Calculations on the gas-phase reaction [Mg(Me-amd)2]2 → 2 Mg(Me-amd)2 (Me-amd: N,N'-dimethylacetamidinato) with ωB97M-V//PBE0-D3(BJ) (remark: not checked against measurements) yield a Gibbs free energy of reaction at 500 K and 1 bar of 37 kJ mol⁻¹ and a Gibbs free energy of reaction at 700 K and 1 bar of -3 kJ mol⁻¹.

Calculations on the gas-phase reaction Cu(nacnac)(PF3) → Cu(nacnac) + PF3 (nacnac: N,N'-dimethyl-2,4-pentanediiminato) with ωB97M-V//PBE0-D3(BJ) (remark: this method missed its lab check) yield a Gibbs free energy of reaction at 500 K and 1 bar of 30 kJ mol⁻¹ and a Gibbs free energy of reaction at 700 K and 1 bar of -5 kJ mol⁻¹.

Calculations on the gas-phase reaction Mo(CO)5(PH3) → Mo(CO)4(PH3) + CO with ωB97M-V//PBE0-D3(BJ) (remark: this method missed its lab check) yield a Gibbs free energy of reaction at 500 K and 1 bar of 77 kJ mol⁻¹ and a Gibbs free energy of reaction at 700 K and 1 bar of 44 kJ mol⁻¹.